PET-MAD-S 1.6 (machine-learned potential) gives Ti₂Mo₂CN (Imm2) a bulk modulus of 213 GPa. optB88-vdW predicts that Ba₈Pt₃S (R3̄m) (remark: doubtful: it includes the strain energy of another functional's geometry) has a formation energy of -0.89 eV per atom.